Calculated properties

Crystal  Space group  Functional  ΔHf [eV per atom]  experiment
tetragonal La₂Cu₂In  P4/mbm  r2SCAN  -0.4  -
tetragonal SrAu₃Al₄  P4/mmm  r2SCAN  -0.6  -
vysotskite (PdS)  -  HSE06  -0.5  formation enthalpy -18 kcal/mol (298 K)
Mn2FeSn3  Cmmm  r2SCAN  0.0  -
tetragonal Sc₃ZrCu₂  P4/mmm  r2SCAN  -0.2  -
monoclinic Sc₂W₂C₃  C2/m  r2SCAN  -0.5  -
orthorhombic Sc₂CrC₃  Pbam  r2SCAN  -0.5  -
monoclinic Tl₃SbBr₆  P2₁/c  HSE06+D3  -0.8  -